First-principles data

RbBi2 (Fd-3m) | PBEsol+D3(BJ) (remark: doubtful: the k-mesh, or the interpolation on it, may be too coarse) | DOS near E_F (about ±0.2 eV): 0.652 states/eV per atom
ilmenite-type silver bismuthate | DFT (PBEsol) | DOS near E_F (about ±0.2 eV): 0.796 states/eV per atom
MoNbHf2N4 (P3m1), biaxial ε_∥ = +1.6%, (0001) plane | DFT (r2SCAN) | DOS near E_F (about ±0.2 eV): 0.533 states/eV per atom
TlCsI3 (Pm-3m) | revPBE | DOS near E_F (about ±0.2 eV): 0.291 states/eV per atom
VTaC (P3m1) | RPBE | DOS near E_F (about ±0.2 eV): 0.384 states/eV per atom | mean Fermi velocity ⟨v_F⟩: 2.548 10⁵ m/s
Mg4OsN4 (P-43m) | DFT (PBE) (remark: doubtful) | DOS near E_F (about ±0.2 eV): 0.548 states/eV per atom
ReVSTe3 (P3m1), under 4 GPa pressure | r2SCAN+D3(BJ) | DOS near E_F (about ±0.2 eV): 0.850 states/eV per atom
bismuth (P4/nmm), under 1.5 GPa pressure | DFT (PBEsol) | DOS near E_F (about ±0.2 eV): 0.545 states/eV per atom
ReSTe (P-6m2) | PBE+D3(BJ) | DOS near E_F (about ±0.2 eV): 0.848 states/eV per atom
D022 titanium trialuminide (I4/mmm) | DFT (r2SCAN) | DOS near E_F (about ±0.2 eV): 0.407 states/eV per atom | arithmetic mean of the Voigt and Reuss shear moduli: 96.92 GPa | Young's modulus E in the Hill approximation: 227.2 GPa | C11: 209.5 GPa | C12: 92.26 GPa | C13: 49.96 GPa [experimental value: shear modulus 93 GPa (tI8, polycrystal, average of single-crystal constants), Young's modulus 215 GPa, C11 217.7 GPa (tetragonal, single crystal), C12 57.7 GPa (tetragonal, single crystal), C13 45.5 GPa (tetragonal, single crystal)]
TaVWN3 (Amm2), at 6 GPa | vdW-DF-cx | DOS near E_F (about ±0.2 eV): 0.401 states/eV per atom
SnSi5C2 (Cm), +1.5% biaxial strain in the (001) plane | GFN1-xTB (tight binding) | DOS near E_F (about ±0.2 eV): 0.160 states/eV per atom | mean in-plane stress σ_∥ (positive = tensile): 2.301 GPa
Hf4CN2 (I4/mmm) | WC | DOS near E_F (about ±0.2 eV): 0.467 states/eV per atom
Ge3C2 (Cm), biaxial ε_∥ = +1.5%, (001) plane | GFN1-xTB (tight binding) (remark: doubtful: it relaxed to a cell whose proportions differ from the given one's by over 8%) | DOS near E_F (about ±0.2 eV): 0.161 states/eV per atom | ΔE vs. the undeformed cell: 2.942 meV/atom | mean in-plane stress σ_∥ (positive = tensile): 1.997 GPa
Ti2S2Te (I41md) | DFT (PBE) | DOS near E_F (about ±0.2 eV): 0.835 states/eV per atom
La2RuAlO6 (I4/m), -1.2% uniaxial strain along [001] | DFT (PBE) | DOS near E_F (about ±0.2 eV): 0.406 states/eV per atom | spin polarization near E_F: -91.99 % | maximum atom-resolved spin moment: 0.549 μB | ΔE vs. the undeformed cell: 1.177 meV/atom | longitudinal stress in uniaxial tension (+) or compression (−): -2.984 GPa